Calculated properties

1. V_W near the a-Al2O3/1L-WSe2 interface, depth 3.2 Å in the WSe2 monolayer from interface 2, 6 Se neighbours: HSE06+D3(BJ) (remark: one site in one model; one charge is only metastable; includes a wider rearrangement of the stack; the carrier is trapped on other atoms nearby; not converged with the cell's size; a broken-symmetry spin state; this method missed its lab check) CTL (-3/-4) referenced to the VBM of single-layer WSe2 1.95 eV, (-3/-4) transition level below the conduction band minimum of monolayer WSe2 -0.20 eV, ε(-3/-4) − E_VBM, a-Al2O3 4.14 eV, E_CBM(a-Al2O3) − ε(-3/-4) 1.30 eV